Simulation summary

porous organosilicate glass (SiCOH) with two methyl groups to three Si (modelled as Si27C18O45H54), reaction Si-O + H2O → Si-OH + H-O of one molecule with one Si-O bond, at one 1.61 Å bond picked for a low transition state, with the attacked Si bonded to 4 O, and the leaving O to 2 Si at an angle of 148° to the bond
functional: rev-vdW-DF2 on r²SCAN+rVV10 geometries
remark: the same calculation in r2SCAN+rVV10 missed its lab check on reaction energies; the glass is a bond-switching model
energy change on reaction, starting from the free gas and the gas-free glass (negative when favoured): -0.21 eV

bare Cu(111) slab, reaction benzotriazole → C6H4N3* + H* (by C-H scission), 0.88 nm² cell
functional: rev-vdW-DF2//r²SCAN+rVV10
remark: not checked against measurements
reaction energy with the products still adsorbed, referenced to the separated reactants: -0.29 eV

the reaction AlHBr2* → AlHBr* + Br* on Al-terminated γ-TiAl(110)
functional: r²SCAN+rVV10//rev-vdW-DF2
remark: this method puts whole depositions too far uphill; the slab's lower magnetic state isn't used
reaction energy with each species adsorbed separately: 0.31 eV

reaction Mo((CH3)3CN)(N(CH3)2)2* → Mo((CH3)3CN)(N(CH3)2)* + N(CH3)2* on Si-terminated hexagonal MoSi2(10-11)
functional: rev-vdW-DF2
remark: this method puts whole depositions too far uphill
reaction energy with each species adsorbed separately: -0.69 eV

amorphous HfO2 with an unpassivated surface, etch step Br2(g) → Br (on 1 Hf) + Br (on 2 Hf and 1 O) (Br2 breaking its Br-Br bond), 1.19 nm² cell
functional: r²SCAN+rVV10
remark: not checked against measurements; one patch of a glass that a learned potential made
ΔE from the separated reactants to the product: -1.20 eV

reaction CH2CH(C)O* + O* → CHCH(C)O* + OH* on the Mo(111) surface
functional: r²SCAN+rVV10//rev-vdW-DF2
remark: not checked against measurements
reaction energy with each species adsorbed separately: 0.24 eV

loss of one H atom from adsorbed SiHCl3 to the Rh(211) surface, leaving SiCl3* and H*
functional: RPBE//rev-vdW-DF2
remark: not checked against measurements
reaction energy with each species adsorbed separately: -1.28 eV

pristine TiN(100), reaction Ru(EtCp)(dmpd) → Ru(EtCp)* + dmpd* (Ru(EtCp)(dmpd) = (2,4-dimethylpentadienyl)(ethylcyclopentadienyl)ruthenium), 1.16 nm² cell
functional: optB88-vdW//r²SCAN+rVV10
remark: not checked against measurements
reaction energy to the adsorbed products relative to the separated reactants (annealed surface): -1.16 eV

Al(N(CH3)3)* → Al* + N(CH3)3* on Al-terminated RuAl(100)
functional: rev-vdW-DF2
remark: this method puts whole depositions too far uphill
reaction energy with each species adsorbed separately: -0.47 eV

SiIN(C(CH3)(NCH(CH3)2))(CH(CH3)2)* → SiN(C(CH3)(NCH(CH3)2))(CH(CH3)2)* + I* on Si-terminated CoSi2(111)
functional: optB88-vdW//rev-vdW-DF2
remark: not checked against measurements
reaction energy with each species adsorbed separately: -0.39 eV

the reaction Sc(C2H4)Br2* → ScBr2* + C2H4* on Al/Sc-terminated Al3Sc(111)
functional: rev-vdW-DF2
remark: this method puts whole depositions too far uphill
reaction energy with each species adsorbed separately: 0.03 eV

otherwise H-covered Si(001)-2×1 with rebonded SB steps, reaction BH3(g) → BH2* + H* (dissociative adsorption) at two neighbouring rebonded atoms at a step's foot (bare Si and bare Si), 4.73 nm² cell
functional: HSE06-D3(BJ)//r²SCAN+rVV10
remark: not checked against measurements
ΔE_rxn from the separated reactants to the product: -2.45 eV

elementary step *Ru(CH3C(O)CHC(CH2)O)(acac) → *Ru(acac) + *CH3C(O)CHC(CH2)O over Ru(10-15), acac: acetylacetonate
functional: rev-vdW-DF2
remark: this method puts whole depositions too far uphill
reaction energy with each species adsorbed separately: -0.16 eV

CHCHCCHC* → CHCCHC* + CH* on Ni(111)
functional: RPBE//rev-vdW-DF2
remark: not checked against measurements
reaction energy with each species adsorbed separately: 0.21 eV

clean C54-TiSi2(001) surface, reaction Ru(chd)(CO)3 → C9H7O3Ru* + H* (by C-H scission; Ru(chd)(CO)3 = tricarbonyl(1,3-cyclohexadiene)ruthenium), 1.57 nm² cell
functional: RPBE//r²SCAN+rVV10
remark: not checked against measurements; the product is barely a minimum; the slab has a lower form
reaction energy with the products still adsorbed, referenced to the separated reactants: 0.19 eV

Al(C2H5)F* → Al(C2H5)* + F* on Al/Co-terminated CoAl(110)
functional: RPBE//rev-vdW-DF2
remark: this method puts whole depositions too far uphill
reaction energy with each species adsorbed separately: 0.54 eV